{"formula": "beryllium phosphide BeP2", "sg": "P21/c", "case": "at 5 GPa", "xc": "GAM", "orientationally averaged effective hole mass (harmonic average) [mₑ]": 0.417}
{"formula": "copper manganese niobium oxide CuMn2NbO6", "sg": "R3", "xc": "GGA-PBEsol", "remark": "doubtful: two programs disagree under PBEsol", "orientationally averaged effective hole mass (harmonic average) [mₑ]": 1.984}
{"formula": "C14H6Br2O2", "sg": "P-1", "case": "at 6 GPa", "xc": "LDA", "remark": "doubtful", "orientationally averaged effective hole mass (harmonic average) [mₑ]": 3.147}
{"formula": "tetragonal WO3", "sg": "P4/nmm", "case": "under +2.25% shear between [100] and [001]", "xc": "LDA", "remark": "doubtful", "orientationally averaged effective hole mass (harmonic average) [mₑ]": 1.514}